{"formula": "SmCuPb", "sg": "P63mc", "xc": "r2SCAN with spin–orbit coupling", "remark": "The undoped crystal's own electrons and holes change the coefficient by 10 μV/K or more up to 10²⁰ per cm³ at 300 K, up to 10²⁰ at 600 K and up to 10²¹ at 900 K, and the second set's often at heavier doping and lower temperature too. Those values, of which some even have their sign reversed, hang on the overlap, and on giving electrons and holes the same relaxation time. r2SCAN can close a real gap. In the DFT code and without spin-orbit coupling, HSE06 gives these bands no gap", "undoped conductivity σ along lattice vector a divided by scattering time τ at 300 K [×10¹⁸ per Ω m s]": 72, "undoped conductivity σ along lattice vector a divided by scattering time τ at 600 K [×10¹⁸ per Ω m s]": 72, "undoped conductivity σ along lattice vector a divided by scattering time τ at 900 K [×10¹⁸ per Ω m s]": 73, "conductivity-to-relaxation-time ratio (undoped, c direction, 300 K) [×10¹⁸ per Ω m s]": 25, "conductivity-to-relaxation-time ratio (undoped, c direction, 600 K) [×10¹⁸ per Ω m s]": 27, "conductivity-to-relaxation-time ratio (undoped, c direction, 900 K) [×10¹⁸ per Ω m s]": 30}
{"formula": "ordered Mg0.2Zn0.8S", "sg": "P3m1", "xc": "r2SCAN", "ordinary index of refraction no (E ⊥ c)": 2.244, "refractive index for light polarized along the c axis": 2.241}